Calculations on O/Cl:Ge(100)-(2×1) (one Cl on every dimer atom, 1.6 O nm⁻²) (1.28 nm² slab cell) with HSE06//r2SCAN+rVV10 (remark: a rebuilt layer, which a real surface needn't reach; r2SCAN+rVV10 missed its lab check on level shifts) yield a highest occupied level of the slab's upper half (relative to vacuum) of -6.67 eV and a lowest unoccupied level of the slab's upper half (relative to vacuum) of -4.98 eV.